First-principles data

LAK on r2SCAN geometries gives an In atom (bonded to 6 O at 2.12 to 2.42 Å) in amorphous oxide with a metal composition of In:Ga:Zn = 5:1:3 (defect-free, quenched sample 6) (remark: such values missed their lab check, which had only other elements; a learned potential made the glass) a C_Q (e²qQ/h) of ¹¹⁵In of -158 MHz.
PBEsol on r2SCAN geometries gives one extra Ag atom in phosphosilicate glass whose P:Si atomic ratio is 1:8 (charge 0, mean over cells) (remark: not checked against measurements; the glass is a bond-switching model) a ΔE‡ for 10 Å migration from the lowest-energy site of 0.71 eV.
PBEsol on HSE06 geometries predicts that a substitutional Re impurity at the Si site (Re(Si)) in α-quartz SiO2 (charge 0, spin 1/2, about C2 symmetry, nucleus: Re with 4 O at 1.86 to 1.89 Å, part of the defect and with the most spin) has a local spin population from Voronoi analysis of 0.689 electrons.
r2SCAN predicts that the vacancy–N complex (Va(O)–N(O)) in α-Al2O3 [R-3c, #167] (charge 0, C1 symmetry, atom: the defect's N, with 4 Al as neighbours) has an on-site force constant along the stiffest axis (all other atoms fixed) of 36.9 eV/Å², an intermediate principal value of the onsite force-constant tensor Φii (all other atoms clamped) of 25.9 eV/Å² and an on-site IFC (softest axis, other atoms fixed) of 16.2 eV/Å².